Calculations on a (100) slab of TiSe₇ (P2₁/m) with r2SCAN+D4 yield a work function of 5.0 eV.